DFT results

| Crystal | Space group | System | Method | Remark | Result |
|---|---|---|---|---|---|
| surface reaction SiH<sub>3</sub>Cl_ad → SiH<sub>3</sub>_ad + Cl_ad on Si-terminated TaSi<sub>2</sub>(10-12) in the presence of 7.9 coadsorbed Br per nm² | - | 1.53 nm² cell | optB88-vdW//rev-vdW-DF2 | the same calculation in rev-vdW-DF2 missed its lab check on clean surfaces' barriers; the surface itself rearranges; the layer rearranges into a lower form than its reference; an adsorbed state may be short-lived; the layer has a lower arrangement that the search missed; the layer rearranges into a higher form than its reference, and a lower one may exist; may include a further rebuilding of the surface | E<sub>TS</sub> − E(separately adsorbed products) 0.94 eV |
| Zr(CH<sub>2</sub>)* on Al-terminated D0₂₃ (tI16) ZrAl<sub>3</sub>(110) | - | - | rev-vdW-DF2 | - | net charge of the adsorbed species by Bader analysis -0.58 e; ΔΦ<sub>ads</sub> at an area of 1.47 nm² per adsorbate -0.41 eV; largest harmonic frequency of the adsorbed species 2990 cm-1 |
| Ru | Fm-3m | in tension along [210], other stresses relaxed | r2SCAN meta-GGA | - | volume change at 1% tensile strain 0.4 %; volume change at 2.5% tensile strain 1.1 %; volume change at 5% tensile strain 2.3 % |
| Ta (tantalum metal) | Im-3m, #229 | Os diffusion by exchange with a vacancy, on Ta's site, paired with a vacancy of Ta | r2SCAN meta-GGA | - | Bader charge on Os in the most stable configuration -1.98 e; local magnetic moment on Os in the most stable configuration 0 μ_B; relaxation volume in the lowest-energy state -12.9 Å^3; closest Os-Ta contact in the lowest-energy structure 2.78 angstrom |
| CCCH2CH2CO adsorbed on Ir(100) | - | - | RPBE//rev-vdW-DF2 | the same calculation in rev-vdW-DF2 missed its lab check | E<sub>f</sub> [CH<sub>4</sub>(g)/H<sub>2</sub>O(g)/H<sub>2</sub>(g) reference] 6.00 eV |
| diamond (carbon) | - | Zn<sub>C</sub>, charge -1, spin 1/2, about C3v symmetry, nucleus: Zn with 4 C at 1.78 to 1.85 Å, part of the defect, 1.85 Å from the atom with the most spin | HSE06 hybrid DFT | - | quadrupole coupling constant of ⁶⁷Zn 87.3 MHz; quadrupolar asymmetry parameter η<sub>Q</sub> 0.00; net spin within the atom's Voronoi cell 0.134 electrons; PAW-sphere s spin population of the atom -0.006 electrons; net p-electron spin within the atom's projector augmented-wave sphere 0.113 electrons; d-orbital spin population in the atom's PAW sphere 0.071 electrons |
| gas-phase dissociation VH(OEt)3 → VH(OEt)2 + OEt | - | - | ωB97M-V//ωB97X-D3(BJ) | not checked against measurements; a structure keeps a stray imaginary mode | D_0 3.20 eV |
| reactant complex of the gas-phase ligand exchange Sn(N(CH3)2)4 + AlCl3 → Sn(N(CH3)2)3Cl + Al(N(CH3)2)Cl2 | - | singlet | ωB97M-V//ωB97X-D3(BJ) | not checked against measurements | enthalpy relative to the separated reactants at 298 K -191.5 kJ/mol |
| Ru<sub>2</sub>Al<sub>3</sub> | I4/mmm, #139 | Sn diffusion by exchange with a vacancy, on Al's site, paired with a vacancy of Al | r2SCAN meta-GGA | - | q<sub>Bader</sub>(Sn) at the transition state -0.09 e; μ(Sn) at the transition state 0 μ_B; relaxation volume at the saddle point 1.4 Å^3; shortest Sn–Ru separation in the transition-state geometry 2.59 angstrom; shortest Sn–Al separation in the transition-state geometry 2.65 angstrom |
| amorphous In2O3 | - | O atom (bonded to 4 In; 3.41 Å from the defect) at an O vacancy (charge +2; the missing O was bonded to 4 In; nearest metals In at 2.3 Å, In at 2.5 Å, In at 2.5 Å, In at 2.7 Å and In at 3.7 Å) | HSE06 on r2SCAN geometries | such values missed their lab check; a learned potential made the glass | C_Q (e²qQ/h) of ¹⁷O 1.96 MHz |
| clean β-Ga<sub>2</sub>O<sub>3</sub>(010) slab | - | surface Ga atom (bonded to 3 O, and to O of the adsorbate; 0.1 Å below the adsorbate-free surface's top heavy atom) beside intact adsorbed iPrOH, coverage 0.73 per nm² | r2SCAN on r2SCAN+rVV10 geometries | the surface is metastable, as it has a lower form | ground-state Bader charge of Ga 1.88 e; q<sub>Bader</sub>(Ga) with the core hole (hole charge included) 2.28 e |
| the aqueous cleavage of the Sb-O bond of Sb(OH)2-OSb(OH)2 (a cluster model of the native oxide of a III-V compound of Sb) by acid hydrolysis with H3O⁺ | - | 3 further explicit waters, etchant at 1 mol/L, associative path | ωB97M-V/C-PCM//B3LYP-D4 | this method missed its lab check; probably too high, as the hydronium must stay beside the bond | effective activation Gibbs energy at 25 °C (maximum rise above the lowest preceding minimum, reactants included) 42.0 kJ/mol; log10 of the reaction rate per bond in 1/s from the Eyring equation at 25 °C with 1 M etchant 5.4 |
| amorphous In-Ga oxide (In:Ga = 1:1) | - | O atom (bonded to 2 In and 1 Ga; 3.10 Å from the defect) at an O vacancy (charge 0; the missing O was bonded to 3 In and 1 Ga; nearest metals Ga at 1.5 Å, In at 2.0 Å, In at 2.4 Å, In at 2.5 Å and Ga at 3.5 Å) | r2SCAN meta-GGA | not checked against measurements; a learned potential made the glass; with the core hole its sign may differ | ΔE<sub>B</sub>(O 1s, initial state) with respect to the pristine-film O average -0.01 eV; initial-state O 1s core-level binding energy shift relative to the same atom in the defect-free structure 0.20 eV |
| bare Cu2O(111) | - | Cl atom (in Cl3Si; bonded to Si, and to Cu of the surface) of reacted SiCl4 (split into Cl3Si (on Cu and O) and Cl (on Cu)), coverage 0.81 per nm² | HSE06 ΔSCF on r2SCAN+rVV10 geometries | its lab check passed, but had no case like this; another termination may be more stable; the surface is metastable, as it has a lower form; includes a rearrangement of the slab; other products may be lower; less sure, as electrons probably drifted into a level that the hole pulls down | Cl 2p3/2 core ionization energy (relative to the vacuum level of the surface with no adsorbate, calibrated using one experimental peak) 205.95 eV |
| amorphous oxide of Ga and Zn in the atomic ratio 2:1 | - | Ga atom (bonded to 4 O; 3.17 Å from the defect) at interstitial H (charge -1; as H on metal; nearest metals Ga at 1.6 Å, Ga at 2.5 Å, Ga at 2.9 Å, Ga at 3.0 Å and Ga at 3.2 Å) | LAK on r2SCAN geometries | such values missed their lab check; a learned potential made the glass; usually not the lowest form at this charge | ⁷¹Ga quadrupolar coupling constant C_Q 18.2 MHz |
| pristine (100) face of MgO | - | ordered monolayer of the carboxylic acid C9H18O2 (R-COOH → RCOO* + H*, R = octyl, H* on a surface anion) | rev-vdW-DF2 | not checked against measurements; a small difference, which magnifies errors | grafting energy per additional molecule between grafting densities of 3.25 and 3.79 nm⁻² (negative = favourable) -2.1 eV; grafting energy per additional molecule between grafting densities of 3.79 and 4.55 nm⁻² (negative = favourable) -2.5 eV |
| alpha-aluminum oxide | R-3c, #167 | Y<sub>Al</sub>–V<sub>O</sub> center, net spin 0 μB at charge +2 and 1 μB at charge +1, in a metastable form at charge +1 | HSE06 hybrid DFT | - | trap level E<sub>t</sub> − E<sub>v</sub> (2+/+) 3.76 eV; trap depth E<sub>c</sub> − E<sub>t</sub> (2+/+) 4.36 eV |
| NH<sub>3</sub>-assisted hydrolysis of the Si–Si bond in the silicon cluster model SiH(SiH<sub>3</sub>)F-SiH<sub>3</sub> in aqueous solution | - | 3 further explicit waters, etchant at 1 mol/L, an alternative to the lowest path found, associative path | ωB97M-V/SMD//B3LYP-D4 | this method missed its lab check | effective activation Gibbs energy at 25 °C (maximum rise above the lowest preceding minimum, reactants included) 52.8 kJ/mol |
| TiSi<sub>2</sub> (titanium disilicide) | Cmcm, #63 | Re<sub>Si</sub>, the lowest of the inequivalent sites | RPBE on r2SCAN geometries | not checked against measurements | dissolution energy of Re with elemental bulk Re and Si as reference states 1.18 eV |
| clean Si0.5Ge0.5(001)-2×1 | - | band of the wag of SiH2 bonded to C and Si (mixed with the Si-C stretch of CH3 bonded to Si; rock of CH3 bonded to Si; one mode per cell) at the reacting site after the step SiH3CH3(g) → SiH2CH3* + H* (at the two atoms of one dimer (bare Si and bare Si)), 2.5 nm² cell | rev-vdW-DF2 | not checked against measurements; the product may have lower forms | surface-normal component of the infrared intensity per cell 8.3 km/mol |
| chlorinated (110) surface of rutile TiO<sub>2</sub> bearing 2.6 Cl/nm² at terminal sites and 2.6 Cl/nm² at bridging sites | - | etch step *TiCl + HF(g) → *TiCl-F + H (on 1 O) (HF splitting its H-F bond), 1.15 nm² cell | RPBE//r2SCAN+rVV10 | not checked against measurements; a barrierless path may exist; a higher saddle may lie on the way; includes the strain of a crowded layer; sensitive to the slab's thickness; the saddle covers only a later part of the step; the saddle may be that of another motion | intrinsic barrier from the adsorbed state 0.24 eV; E<sub>TS</sub> relative to the separated reactants 0.01 eV |
| Si(111) surface with each topmost Si atom bonded to one H atom | - | etch step (*Si)3SiCl + HF(g) → (*Si)2SiClF + *SiH (HF breaking the Si-Si back bond), 1.15 nm² cell | transition-state theory on rev-vdW-DF2//r2SCAN+rVV10 | r2SCAN+rVV10 missed its lab check on barriers; other bonds change too | log10 reaction rate (s⁻¹ per free site, from gas, 1 Torr, 25 °C) -23.5; log10 reaction rate (s⁻¹ per free site, from gas, 1 Torr, 250 °C) -12.1; log10 reaction rate (s⁻¹ per free site, from gas, 1 Torr, 600 °C) -5.9; base-10 logarithm of the first-order rate constant in s⁻¹ for reaction of the adsorbed reactant at 25 °C -17.7; base-10 logarithm of the first-order rate constant in s⁻¹ for reaction of the adsorbed reactant at 250 °C -5.0 |
| GaN (gallium(III) nitride) | - | N<sub>Ga</sub>, charge -2, spin 1, about C1 symmetry, nucleus: Ga with 4 N at 1.84 to 2.01 Å, 2.79 Å from the atom with the most spin | HSE06 hybrid DFT | the state is in doubt; the ground state is unsure; the isotropic part lacks core polarization | isotropic hf interaction constant a of ⁶⁹Ga -11.4 MHz; dipolar hyperfine coupling T(⁶⁹Ga) (A∥ = A<sub>iso</sub> + 2T) 0.69 MHz |
| amorphous In-Ga-Zn oxide (In:Ga:Zn = 1:3:6) | - | Ga atom (bonded to 4 O; 2.83 Å from the defect) at an O vacancy (charge 0; the missing O was bonded to 1 Ga and 2 Zn; nearest metals Zn at 1.3 Å, Ga at 1.6 Å, Ga at 2.8 Å, Zn at 2.9 Å and Zn at 3.4 Å) | r2SCAN meta-GGA | such values missed their lab check; a learned potential made the glass | ⁷¹Ga quadrupolar coupling constant C_Q 11.2 MHz; η<sub>Q</sub> 0.51 |